monoclinic hafnia (P21/c), Hf monovacancy complexed with a substitutional S impurity at the O site (V_{Hf}–S_{O}), charge -1, spin 1/2, on the O site with 3 Hf at a mean 2.08 Å, about C1 symmetry, nucleus: O with 2 Hf at 1.96 to 1.98 Å, 2.37 Å from the atom with the most spin
functional: DD-PBE0 on HSE06 geometries
remark: this charge is never the stable one
Fermi contact hyperfine coupling a_iso of ¹⁷O: -75.6 MHz
uniaxial hyperfine constant b of the oxygen-17 nucleus (A∥ = a + 2b): -30.0 MHz
¹⁷O C_Q: -1.93 MHz
spin density integrated over the atom's Voronoi cell: 0.184 electrons

alpha-Al2O3 (R-3c), Y on Al's site next to Zr on Al's site, charge -1, spin 1, about C1 symmetry, nucleus: O with 2 Al at 1.74 to 1.83 Å, 1 Zr at 2.10 Å and 1 Y at 2.21 Å, 2.1 Å from the atom with the most spin
functional: HSE06
Fermi contact hyperfine coupling a_iso of ¹⁷O: 3.66 MHz
uniaxial hyperfine constant b of the oxygen-17 nucleus (A∥ = a + 2b): 1.68 MHz
¹⁷O C_Q: -2.17 MHz
nuclear quadrupole coupling asymmetry η: 0.70
spin density integrated over the atom's Voronoi cell: 0.099 electrons
s-projected spin magnetization within the atom's PAW sphere: -0.001 electrons

monoclinic zirconium dioxide, substitutional Os impurity at the Zr site (Os_{Zr}), charge +1, spin 3/2, about C1 symmetry, nucleus: O with 1 Os at 1.90 Å and 2 Zr at 2.12 to 2.23 Å, 1.9 Å from the atom with the most spin
functional: HSE06
Fermi contact hyperfine coupling a_iso of ¹⁷O: -5.34 MHz
uniaxial hyperfine constant b of the oxygen-17 nucleus (A∥ = a + 2b): 5.48 MHz
¹⁷O C_Q: -4.27 MHz
nuclear quadrupole coupling asymmetry η: 0.29
spin density integrated over the atom's Voronoi cell: 0.188 electrons
s-projected spin magnetization within the atom's PAW sphere: 0.003 electrons